Simulation summary

[DFT (PBEsol)] RuCuAl4 (Cmmm) (remark: doubtful: it includes the strain energy of another functional's geometry): formation energy per atom = -0.3 eV/atom
[PET-OMat-S (machine-learned potential)] lead titanium niobium oxide Pb2TiNbO6 (No. 123): mean atomic volume = 13 Å3/atom
[DFT (PBEsol)] zinc tin lead chloride ZnSnPbCl6 (No. 149): formation energy per atom = -1.0 eV/atom
[DFT (PBE)] platinum monogermanide (No. 216), in the SnGe lattice (remark: without LO-TO splitting): highest-frequency Γ mode without LO–TO splitting = 114 cm-1
[PBE+D3(BJ)] zinc oxide (No. 216), +3% [111] uniaxial strain: calculated direct band gap = 0.700 eV [expt.: unstrained ZnO (zinc blende, F-43m): band gap = 3.27 eV]
[HSE06@PBE] sodium silver niobium sulfide NaAg2NbS4 (No. 121): calculated direct band gap = 2.222 eV
[PBE+D3(BJ)] W3MoS7Se (P3m1): reciprocal of the direction-averaged inverse hole effective mass = 0.847 m_e
[PET-OMat-S (machine-learned potential)] Mg6S4TeSe (No. 143), -1.2% equibiaxial strain in (0001): mean atomic volume = 25 Å3/atom
[DFT (PBE)] zinc-blende CdTe (F-43m): K0 = 35 GPa [expt.: bulk modulus = 42.4 GPa (cubic, 298 K)]
[DFT (r2SCAN)] HfZrN2 (P-6m2), -3% uniaxial strain along [0001]: mean transverse normal strain = 0.563 %
[DFT (PBEsol)] indium aluminum sulfide InAlS3 (No. 194), +1% [11-20] uniaxial strain: elastic strain energy = 0.367 meV/atom, uniaxial stress (tension positive) = 0.586 GPa
[DFT-LDA] Sn2Si3 (C2/m): mean atomic volume = 24 Å3/atom